As [Pm-3m] by PET-MAD-S 1.6 (machine-learned potential) → bulk modulus B<sub>0</sub> 73 GPa; vs experiment: As (R-3m): bulk modulus 63.1 GPa (298 K)
Mn<sub>2</sub>PCl [P-6m2] by MACE-MPA-0 (machine-learned potential) → bulk modulus B<sub>0</sub> 47 GPa
Ga<sub>3</sub>PAs<sub>2</sub> [P3m1] by GFN1-xTB (tight binding) → bulk modulus B<sub>0</sub> 61 GPa
FePd<sub>2</sub>Ni<sub>3</sub> [P4mm] by EAM (force field) → bulk modulus B<sub>0</sub> 152 GPa
ZnSc<sub>2</sub>O<sub>4</sub> [Fd-3m] by MACE-MPA-0 (machine-learned potential) → bulk modulus B<sub>0</sub> 158 GPa
SnSi<sub>13</sub> [R3] by DFT-r2SCAN → bulk modulus B<sub>0</sub> 91 GPa
PtMgO2 [R-3m] by SevenNet-l3i5 (machine-learned potential) → bulk modulus B<sub>0</sub> 136 GPa
ordered Hf<sub>0.5</sub>Ti<sub>0.5</sub>N [P4/mmm] by DFT (LDA) → bulk modulus B<sub>0</sub> 308 GPa
ZrTi<sub>2</sub>NiSi<sub>4</sub> [Pm] by PET-OMat-S (machine-learned potential) → bulk modulus B<sub>0</sub> 140 GPa
L12 NbZn3 [Pm-3m] by WC → bulk modulus B<sub>0</sub> 145 GPa
GaBNAs [R3m] by PET-MAD-S 1.6 (machine-learned potential) → bulk modulus B<sub>0</sub> 142 GPa
GeC [F-43m], in the SiC lattice by DFT-r2SCAN → bulk modulus B<sub>0</sub> 333 GPa
SnSi7 [P-43m] by DFT-PBEsol → bulk modulus B<sub>0</sub> 84 GPa
D03 Fe<sub>3</sub>Ge by PET-OMat-S (machine-learned potential) → bulk modulus B<sub>0</sub> 163 GPa
ordered Sc<sub>0.5</sub>In<sub>0.5</sub>N [P4/mmm] by DFT-PBE → bulk modulus B<sub>0</sub> 178 GPa
LuSi<sub>2</sub>NbO<sub>8</sub> [I-4m2] by SevenNet-l3i5+D3(BJ) (machine-learned potential) → bulk modulus B<sub>0</sub> 225 GPa
Ga6P5As [Cm] by MACE-MPA-0 (machine-learned potential) → bulk modulus B<sub>0</sub> 75 GPa
ordered HgS<sub>0.4</sub>Se<sub>0.4</sub>Te<sub>0.2</sub> [I-4m2] by PET-OMat-S (machine-learned potential) → bulk modulus B<sub>0</sub> 42 GPa
ordered Hg<sub>0.5</sub>Zn<sub>0.5</sub>S<sub>0.5</sub>Te<sub>0.5</sub> [R3m] by MACE-MPA-0 (machine-learned potential) → bulk modulus B<sub>0</sub> 37 GPa
ThCu<sub>2</sub>Ge<sub>2</sub> [P4/nmm] by DFT-PBEsol → bulk modulus B<sub>0</sub> 129 GPa
HfNb<sub>2</sub>N<sub>3</sub> [P4/mmm] by PET-OMAD-S (machine-learned potential) → bulk modulus B<sub>0</sub> 278 GPa
MoRuSi [F-43m] by DFT-PBEsol → bulk modulus B<sub>0</sub> 229 GPa
TiO<sub>2</sub> [Fm-3m], in the HfO<sub>2</sub> lattice by DFT-PBE → bulk modulus B<sub>0</sub> 136 GPa; vs experiment: unstrained TiO2 (tetragonal): bulk modulus 215 GPa (single crystal, adiabatic, ultrasonic)
Al<sub>2</sub>NP [P3m1], in the Ga<sub>2</sub>NP lattice by PET-MAD-S 1.6 (machine-learned potential) → bulk modulus B<sub>0</sub> 96 GPa